Simulation summary

| crystal | symmetry | system | method | result |
|---|---|---|---|---|
| orthorhombic HfSiC2 | No. 25 | - | rev-vdW-DF2 | ρ 7.696 g cm⁻³; average nearest-neighbour interatomic distance 1.836 angstrom; a 2.650 angstrom; b-axis lattice constant 3.066 angstrom; cell parameter along the c axis 6.124 angstrom; average distance from the Hf site to its 4 nearest neighbors 2.464 angstrom |
| cubic Mn4Zn3Pd | No. 229 | - | MACE-MPA-0 (machine-learned potential) | K_0 114 GPa |
| D022 NbAl3 | - | - | PET-MAD-S 1.6 (machine-learned potential) | V/N 16 Å^3/atom |
| B20 CoSi | - | -0.5% (001) biaxial strain | GFN1-xTB (tight binding) | lowest zone-center optical phonon frequency (negative if imaginary) 166.8 cm⁻¹ |